DFT results

- β-ZrF₄ (100) facet, reaction Zr(C2H5)* + F* + Zn(C2H5)2(g) → Zr(C2H5)2* + ZnF(C2H5)(g) at a top Zr atom (originally bonded to 6 F), 1.54 nm² cell: RPBE//r²SCAN+rVV10 (remark: not checked against measurements) ligand-uptake reaction energy 2.05 eV
- CH3C(CH)N adsorbed on Mo(111): optB88-vdW//rev-vdW-DF2 (remark: the same calculation in rev-vdW-DF2 missed its lab check) formation energy relative to CH₄(g), NH₃(g) and H₂(g) 1.19 eV
- intermediate in the gas-phase ligand-exchange reaction TiF₄ + AlCl₃ → TiClF₃ + AlCl₂F, singlet, with both the old and the new bonds: ωB97X-D3(BJ) titanium–fluorine distance for the bond that the reaction cleaves 2.09 Å, titanium-fluorine bond order from Mayer analysis for the bond that the reaction breaks 0.33, aluminum–chlorine distance for the bond that the reaction cleaves 2.16 Å, aluminum-chlorine bond order from Mayer analysis for the bond that the reaction breaks 0.90, distance between the Ti and Cl atoms that become bonded in the reaction 2.66 Å, Mayer bond index of the Ti-Cl bond that the reaction creates 0.43
- H-covered AlN(0001), reaction CH3(g) + H* → CH4(g) (abstraction by a radical) at a surface Al atom, H on three top atoms in four, 1.00 nm² cell: rev-vdW-DF2//r²SCAN+rVV10 (remark: r2SCAN+rVV10 missed its lab check on barriers) activation barrier from the adsorbed state 0.34 eV, saddle-point energy relative to the separated reactants -0.69 eV, reverse barrier height with respect to the products in their adsorbed state 0.87 eV, overall activation energy, largest rise from any state to a later one, with desorption included 0.46 eV
- non-crystalline TiO₂ with 4.1 surface OH groups per square nanometer, reaction O-H* + TiCl4 → O-TiCl3* + HCl at a full inhibitor layer of bis(dimethylamino)dimethylsilane (bound by SiMe2(NMe2)2 + H* → SiC4H12N* + C2H7N; 2.0 per nm²), 1.46 nm² cell, gas at 10 Pa: transition-state theory on rev-vdW-DF2//r²SCAN+rVV10 (remark: not checked against measurements; from a constrained structure, not a true saddle; one patch of a glass that a learned potential made; the products lie above the transition state; with estimated vibrations) Arrhenius E_a of the reaction from the adsorbed state at 250 °C 0.22 eV, lg(k/s⁻¹) for the reaction starting from the adsorbed state, 250 °C 9.5, log10 of the reaction probability per impingement at T = 250 °C -5.7
- alpha-Ga2O3 (R-3c), Y on Ga's site: DD-RSH-CAM (remark: the host's gap may be too wide) (+1/0) CTL above the VBM 1.45 eV, donor ionization energy (+1/0) 4.46 eV
- otherwise hydrogen-terminated 4H-SiC(0001) surface with steps one bilayer high, reaction SiH2(g) → SiH2* (addition to dangling bonds; the Si atom bridges the two sites) at two neighbouring atoms of a step's edge (bare C and bare C), 2.62 nm² cell: rev-vdW-DF2//r²SCAN+rVV10 (remark: r2SCAN+rVV10 missed its lab check on barriers; a lower path may exist; a spin crossing wasn't calculated; a structure isn't fully relaxed) saddle-point energy relative to the separated reactants -3.68 eV
- RuSi (#221), one S atom captured by the Si monovacancy, S next to 8 Ru and 5 Si, including the vacancy's formation, S taken from H2S with release of H2, removed Si referred to the pure element: RPBE on rescaled r²SCAN geometries (remark: not checked against measurements) dissolution energy neglecting zero-point vibrations 2.78 eV, impurity solution energy after r2SCAN zero-point correction 2.69 eV
- gaseous MoHCl2⁺, triplet, cation of: dichlorohydridomolybdenum: PBE0-D3(BJ)//ωB97X-D3(BJ) (remark: the singlet is spin-contaminated, so the true gap is probably about twice this) ΔE_elec(singlet − triplet) 0.31 eV
- vacuum-separated ZrO₂ (111) slab containing 4 cation planes and constructed from the nonpolar orthorhombic structure (space group Pbcn), indexed on a 5.0 × 5.6 × 5.2 Å cell, bare: r²SCAN+rVV10 (remark: not checked against measurements; the Pbcn crystal isn't quite a minimum; it may have no barrier to the lower form; only metastable) average cation Bader charge in cation layer 1 from the surface (averaged over both surfaces) 2.64 e, average cation Bader charge in cation layer 2 from the surface (averaged over both surfaces) 2.69 e
- amorphous In-Ga-Zn-O (In:Ga:Zn = 1:1:4), O atom (bonded to 1 In and 3 Zn at 1.93 to 2.16 Å), defect-free, quenched sample 2: r²SCAN with semicore states (remark: such values missed their lab check; a learned potential made the glass) ¹⁷O quadrupole coupling constant (C_Q) -1.97 MHz
- amorphous In-Ga-Zn oxide (In:Ga:Zn = 2:1:1), O atom (bonded to 2 In, 1 Ga and 1 Zn at 1.86 to 2.50 Å), defect-free, quenched sample 7: LAK on r²SCAN geometries (remark: such values missed their lab check; a learned potential made the glass; the sign means little, as η is near 1) ¹⁷O quadrupole coupling constant (C_Q) -3.16 MHz
- surface dissociation step CH₃CCH* + * → CH₃CC* + H* on Al/Rh-terminated RhAl(110): rev-vdW-DF2 (remark: not checked against measurements) reaction energy with each species adsorbed separately 0.44 eV
- LaTe₃ (#63), r2SCAN structure, axes a < c < b: DFT-PBEsol (remark: without dispersion, so weakly bound layers or chains may lie too far apart) a-axis ρ₀λ figure of merit in the constant-mean-free-path approximation 14.6 ×10⁻¹⁶ Ω m², resistivity–mean free path product for transport along b, constant-λ approximation 3280 ×10⁻¹⁶ Ω m², ρλ along the c axis at constant λ 14.6 ×10⁻¹⁶ Ω m², product of bulk resistivity and electron mean free path ρ_0λ (constant λ, conductivity averaged over directions) 21.9 ×10⁻¹⁶ Ω m²
- dissociation of adsorbed CH₃C(C)CH into adsorbed CH₃CC and CH on the Si-terminated TaSi₂(10-12) surface: optB88-vdW//rev-vdW-DF2 (remark: not checked against measurements) reaction energy with each species adsorbed separately 0.32 eV
- the reaction Ti(CH3)Cp2* → TiCp2* + CH3* on Al-terminated Al3Ti(110): r²SCAN+rVV10//rev-vdW-DF2 (remark: the same calculation in rev-vdW-DF2 missed its lab check; only an estimate, as no saddle converged; the top lies below the separated reactants or products) activation energy from the adsorbed reactant 0.12 eV
- the second transition state in the aqueous cleavage of the Si-C bond of Si(OH)3-CH(SiH3)2 (a cluster model of SiC or SiCO) by F⁻, 3 further explicit waters, etchant at 1 mol/L, associative path; at this point: Si-C breaks and H transfer: ωB97M-V/SMD//B3LYP-D4 Wiberg bond order between the central Si and the leaving C 0.13, charge of the central Si in Knizia's intrinsic atomic orbital scheme 1.95 e, IAO partial charge of the leaving carbon atom -1.38 e
- gas-phase ligand-exchange reaction BCl₃ + SiH₄ → BHCl₂ + SiH₃Cl: ωB97X-D3(BJ) reaction entropy change ΔS at 298 K and a pressure of 1 bar 24.5 J/(mol K), ΣZPE(products) − ΣZPE(reactants) 5.9 kJ mol⁻¹
- gas-phase dissociation HfCl4(NCMe) → HfCl4 + MeCN, NCMe: acetonitrile: ωB97M-V//ωB97X-D3(BJ) (remark: not checked against measurements) bond dissociation energy at 0 K 0.74 eV
- wurtzite-phase AlN in which 12.5% of the cations are replaced by magnesium and 12.5% by zirconium, with the substituents filling entire cation columns along the polar axis, stress-free, Al36Mg6Zr6N48 cell, single domain: DFT (LDA) (remark: not checked against measurements) C11 327 GPa, C12 149 GPa, C13 121 GPa, C33 277 GPa, C44 102 GPa
- a-InGaO (In:Ga = 1:1), O atom (neighbours Ga at 1.83 Å (which has 4 O), In at 2.05 Å (5 O), In at 2.19 Å (6 O); 2.9 Å from the defect) at an O vacancy (charge 0; the missing O was bonded to 3 In; nearest metals In at 1.7 Å, In at 1.9 Å, In at 2.6 Å, Ga at 3.4 Å and Ga at 3.5 Å): DFT-r2SCAN (remark: such values missed their lab check; a learned potential made the glass) ¹⁷O quadrupole coupling constant (C_Q) 4.68 MHz, asymmetry parameter η of the electric field gradient tensor 0.54
- surface dissociation step Ti(NH₃)I₂* + * → Ti(NH₂)I₂* + H* on N/Ti-terminated TiN(100): optB88-vdW//rev-vdW-DF2 (remark: the same calculation in rev-vdW-DF2 missed its lab check) activation energy from the adsorbed reactant 0.59 eV
- RuO₂ on C/Ru(0001) at an C precoverage of 3.9 atoms/nm², 1.02 nm² cell: RPBE//rev-vdW-DF2 (remark: the same calculation in rev-vdW-DF2 missed its lab check on clean surfaces; the search may have missed a lower arrangement of the layer) surface binding energy of the adsorbate, E_b (negative if bound) -3.50 eV, ΔΔE_ads vs. clean surface (positive = weaker binding) 0.04 eV
- gaseous AsBr, name: arsenic monobromide: ωB97X-D3(BJ) zero-point vibrational energy (ZPVE) 0.020 eV, harm. freq. 329 cm^-1